Formula & Case & Functional & Remark & lg(r_net / s⁻¹) per site, competing pathways excluded, T = 250 °C & lg(r_net / s⁻¹) per site, competing pathways excluded, T = 400 °C & lg(r_net / s⁻¹) per site, competing pathways excluded, T = 550 °C \\
\hline
amorphous SiO2 with 4.1 OH per nm² & reaction MoOF4 → MoOF3* + F* at a full inhibitor layer of (dimethylamino)trimethylsilane (bound by SiMe3(NMe2) + H* → SiC3H9* + C2H7N; 2.8 per nm²), 1.45 nm² cell, gas at 10 Pa & transition-state theory on ωB97M-V//r2SCAN+rVV10 & not checked against measurements; a product has no bond to the surface, and might desorb; an unconfirmed saddle; one patch of a glass that a learned potential made; the product can fall back, so it assumes a further step that takes 1 s; the slab has a lower form; with estimated vibrations & -7.6 & -8.9 & -9.8 \\